Calculated properties

With MACE-MPA-0 (machine-learned potential), we obtain for HgCoZr4 (I422) a bulk modulus of 113 GPa.
Calculations on Al2YbSb2 (P-3m1) with PBEsol yield a bulk modulus of 53 GPa.